| Formula | Space group | System | Method | Atomic volume [A^3/atom] |
|---|---|---|---|---|
| Ga2NSb | No. 26 | at 8 GPa | HSEsol+SOC | 16.9 |
| lutetium ruthenium phosphide LuRu2P2 | No. 139 | - | MS-PBEl | 15.1 |
| Mg5AsP7 | No. 8 | - | DFT-PBEsol | 18.3 |
| gallium aluminum nitride GaAl4N5 | No. 160 | - | DFT-r2SCAN | 10.6 |